[CHGNet 0.3.0 (machine-learned potential)] BaSrCa2O2Te2 (space group P3m1): V/N = 30.0 Å³/atom
[r2SCAN meta-GGA] Li₃H₃N₂ (space group Pm): computed E_gap = 2.42 eV
[r2SCAN meta-GGA] LaMg₆Al₂ (space group P4/mmm): formation enthalpy = -0.16 eV atom⁻¹
[r2SCAN meta-GGA] InNbO₄ (space group I4₁md): formation enthalpy = -2.44 eV atom⁻¹
[BEEF-vdW] TiO2(B) (space group C2/m): energy difference ΔE relative to the anatase polymorph = -9.88 meV/atom
[DFT (PBEsol)] NaO2Cl (space group C2/c): lowest zone-centre optic mode frequency (negative when imaginary) = 66.36 1/cm, one-third of the trace of the high-frequency dielectric tensor = 2.682, long-wavelength refractive index n_∞ averaged over polarisation directions = 1.638
[r2SCAN meta-GGA] Y₂Ag₅PtP₂ (space group Fmm2): formation enthalpy = -0.52 eV atom⁻¹
[PET-MAD-S 1.6 (machine-learned potential)] CsYO₂ (space group R-3m): C44 = 25.23 GPa, Poisson's ratio (Voigt–Reuss–Hill average) = 0.268, polycrystalline longitudinal sound velocity = 5.015 km/s, polycrystalline transverse sound velocity = 2.824 km/s, Debye temperature from elastic constants = 353.4 K
[r2SCAN meta-GGA] Y₂ZrN₃ (space group P-3m1), under 12 GPa pressure: lattice constant a = 3.306 Å, c-axis lattice parameter = 8.175 Å, D_calc = 6.675 g/cc, mean NN distance = 2.317 Å, shortest Y nearest-neighbour distance = 2.358 Å, longest center-to-vertex distance in the Y coordination polyhedron = 2.404 Å
[MS0] Mg2Sc6CO (space group Fm-3m): V/N = 19.1 Å³/atom
[r2SCAN meta-GGA] La2GaAl2Ge (space group P-6m2): lowest zone-centre optic mode frequency (negative when imaginary) = 37.92 1/cm
[HSE06 hybrid DFT] Ta₄ZnC₂S (space group P-6m2): V/N = 13.9 Å³/atom
[GAM] In₃Ga₂As₂Sb₃ (space group R3m): formation enthalpy = -0.12 eV atom⁻¹
[HSE06 hybrid DFT] Ni₃SnN (space group Pm-3m), +1.5% (111) biaxial strain: V/N = 11.5 Å³/atom
[DFT (PBEsol)] Pd₂InHf (space group P4/mmm) (remark: without LO-TO splitting): top zone-centre optical mode = 165 1/cm
[DFT (PBEsol)] LaSi₅ (space group Immm): V/N = 18.0 Å³/atom
[SOGGA] LaScTe (space group P4/nmm): formation enthalpy = -1.02 eV atom⁻¹
[DFT (PBEsol)] K₂VBr₃F (space group Immm), lattice parameters set to K₂VCl₃F values: magnetization M = 0.43 μ_B/atom
[r2SCAN meta-GGA] MnRhPtZn (space group F-43m): D_calc = 12.40 g/cc, mean NN distance = 2.630 Å, lattice constant a = 6.074 Å, average nearest-neighbor distance at the 8-coordinate Zn site = 2.630 Å
[HSE06 hybrid DFT] WHfTiO₆ (space group P1) (remark: doubtful): harmonic average of the effective mass of holes over crystal directions = 3.366 m0
[HSE06 hybrid DFT] Mg₂Zr₂Li (space group I4/mmm) (remark: doubtful: it relaxed to a cell whose proportions differ from the given one's by over 8%): electronic DOS in a window of about ±0.2 eV centered on the Fermi energy = 0.603 states/eV per atom, shear modulus (VRH average) = 37.55 GPa, Young's modulus (Voigt–Reuss–Hill average) = 92.74 GPa, C11 = 97.13 GPa, C12 = 41.28 GPa, C13 = 43.91 GPa
[HSE06 hybrid DFT] WPt₂In (space group P4/mmm) (remark: doubtful): mean magnitude of the group velocity on the Fermi surface = 5.896 10⁵ m/s
[mBEEF] ZrAgZn₂ (space group Fm-3m): electronic DOS in a window of about ±0.2 eV centered on the Fermi energy = 0.439 states/eV per atom, mean magnitude of the group velocity on the Fermi surface = 5.280 10⁵ m/s
[HSE06 hybrid DFT] AuRhIn₂ (space group P4/mmm): computed E_gap = 0.00 eV